When sodium lithium sulfide (NaLiS2) [P3m1] (-1.5% biaxial strain in the (0001) plane) is calculated with PET-OMat-S (machine-learned potential), the energy relative to the unstrained cell is 2.468 meV/atom and the mean in-plane stress, positive in tension is -1.380 GPa.